crystal & symmetry & method & elastic constant (C46) [GPa] \\
\hline
monoclinic Nb3 Si4 Ti2 & P21/c & r²SCAN & -2.9 \\